First-principles data

1. Ti2GeN [P6_3/mmc], bismuth incorporated on the titanium sublattice, with 25% bismuth: r2SCAN average of the 3 shortest interatomic distances from the doping site 3.015 Å, relative change in mean atomic volume 25.16 %
2. InGa7P8 [Amm2], nitrogen incorporated on the phosphorus sublattice (site 3 of 4), 1 out of 16: r2SCAN energy of substitution 1.33 eV
3. Sr4HgPb2 [R-3m]: HSE06 theoretical energy gap 0.33 eV
4. V2Mn3Al [P4/mmm], titanium incorporated on the manganese sublattice (next to 6 Mn and 8 V), 1 out of 12: PBEsol+DMFT long-time d-shell moment in the paramagnet (maximum over sites) 0.560 Bohr magnetons, max. instantaneous d moment 2.014 Bohr magnetons
5. CaZnSn(10-10) [P6_3mc], t_film = 8.0 Å: HSE06 theoretical energy gap 0.00 eV
6. Ca6Pd5Ag(010) [Cmmm], t_film = 7.4 Å: r²SCAN+SOC (remark: doubtful) density of states within about 0.2 eV of the Fermi energy 0.311 states/eV per atom
7. Nb5Cr4Fe [P4/mmm], (110) surface, 4.3 Å film: HSE03 density of states within about 0.2 eV of the Fermi energy 0.620 states/eV per atom, spin polarization near E_F 9.10 %, maximum atom-resolved spin moment 3.061 Bohr magnetons
8. Mn5Co [P-62m]: PET-OMat-S (machine-learned potential) formation enthalpy -0.04 eV atom⁻¹
9. La2RuFeSi4 [Amm2]: PBEsol density of states within about 0.4 eV of the Fermi energy 0.586 states/eV per atom
10. Mn2Ni4Au2N [I4/mmm]: PBEsol+DMFT (remark: not the ground state) long-time d-shell moment in the paramagnet (maximum over sites) 3.546 Bohr magnetons, max. instantaneous d moment 3.710 Bohr magnetons
11. Sc6MoAs2 [P-62m], lutetium incorporated on the scandium sublattice (12-fold site), 1 out of 18: r²SCAN+rVV10 (remark: doubtful: it includes the strain energy of another functional's geometry) energy of substitution 0.35 eV
12. mercuric sulfide (HgS) [Pmmn], (001) slab, t_film = 12.4 Å: r2SCAN (remark: doubtful: the cell's symmetry or starting geometry may have kept it from a lower structure) surface energy γ 0.38 J/m²
13. Zr2Ti3NbN6 [Pm], neutral zirconium on the titanium site (site 1 of 3), 24-atom supercell, referenced to the pure elements: OFR2 (remark: doubtful: it includes the strain energy of another functional's geometry) E_f 0.03 eV
14. BaMnPtO6 [P312], (11-20) surface, 5.1 Å film: TASK conduction band minimum below the vacuum level 5.72 eV
15. Ga2Al2P3As [P3m1], (11-20) surface, 9.7 Å film: PET-OMAD-S (machine-learned potential) surface energy γ 0.79 J/m²
16. Sr3Ta2TiO9 [P-3m1], neutral titanium on the strontium site (site 2 of 2), 45-atom supercell: MS-PBEl density of states within about 0.4 eV of the Fermi energy 0.258 states/eV per atom